Computed values

ordered Hf₀.₅Zr₀.₅S₁.₅Se₀.₅, 2D sheet by PBEsol → computed band gap 0.6 eV
Cd₂ZnS₂Se (space group Imm2), uniaxial strain ε = -2.4% along [010] by PW91 → computed band gap 1.1 eV
CsAgF₂ (space group P4/mmm) by HSE06@PBE → computed band gap 3.5 eV
zinc-blende CdSe (space group F-43m) by HSEsol → computed band gap 1.4 eV; vs measured: band gap 1.7 eV (zincblende, 300 K)